With LDA (VWN), we obtain for the rock-salt RbBr(001) surface (10.2 Å thick film) (remark: doubtful: it includes the strain energy of another functional's geometry) a surface formation energy of 0.2 J/m2. With r2SCAN, we obtain for a neutral Sb-on-Al antisite (next to 3 As and 1 Sb) in Al5PAs2Sb2 (Cm) (30-atom cell, from the pure elements) (remark: doubtful: it includes the strain energy of another functional's geometry) a defect formation enthalpy ΔHf of 2.5 eV. With PBE, we obtain for the (001) surface of PtBiTe (P213) (6.8 Å film) an average distance from each atom to its closest neighbor of 2.709 angstrom, a z_max − z_min of the slab's atomic positions of 5.340 angstrom and a minimum nearest-neighbour distance of 2.647 angstrom. Calculations on the (11-20) face of lithium cadmium phosphide (Li4CdP2) (R-3m, no. 166) (6.6 Å thick film) with PBE+D3(BJ) yield an IP of 4.2 eV. Calculations on a neutral Se vacancy in a sheet of Al2SeS (36-atom cell) with revPBE+D3(BJ) (remark: doubtful) yield an electron affinity χ of 4.1 eV. Calculations on the (001) surface of PtGe2 (Pnnm) (11.7 Å film) with RPBE (remark: doubtful: it includes the strain energy of another functional's geometry) yield a surface formation energy of 0.9 J/m2. With PBEsol, we obtain for the (100) face of hafnium titanium oxide (HfTiO4) (C2/m, no. 12) (5.0 Å thick film) an average distance from each atom to its closest neighbor of 1.940 angstrom, a z_max − z_min of the slab's atomic positions of 3.442 angstrom and a minimum nearest-neighbour distance of 1.875 angstrom. Calculations on the (010) surface of GaAl2As3 (Imm2) (12.1 Å film) with PET-OMat-S+D3(BJ) (machine-learned potential) yield a surface formation energy of 1.0 J/m2. With AM05, we obtain for the neutral point defect V_H (site 2 of 2) in cesium strontium gallium hydride (CsSrGa4H4) (P2/m, no. 10) (40 atoms per supercell, pure elements as reference) (remark: doubtful: it includes the strain energy of another functional's geometry) a defect formation enthalpy ΔHf of 0.7 eV. Calculations on the point defect C_P (site 4 of 5) in tantalum tungsten molybdenum phosphide (TaWMo3P5) (P3m1, no. 156) (1 out of 20) with LDA yield an a of 3.193 angstrom, a c-axis lattice parameter of 15.85 angstrom, an average of the 6 shortest interatomic distances from the doping site of 2.331 angstrom and a relative change in volume per atom of -1.333 %. Calculations on Li4Cd2SnGeS8 (Pm) with r2SCAN yield a mh* (harmonic average over directions) of 0.816 mₑ. Calculations on a (101) film of PtPd (about 14 Å thick ({111} on the underlying cubic axes)) with PBE yield a WF of 5.5 eV.